r2SCAN gives a tin-on-silicon substitution (SnSi) in alpha-Si3N4 (P31c) (substitutional on Wyckoff letter c (multiplicity 6), nitrogen coordination number 4, mean neighbour distance 1.74 Å) a Sn–N nearest-neighbour bond length for charge -2 of 2.14 Å and an off-centre displacement of the Sn atom at charge -2 of 1.82 Å.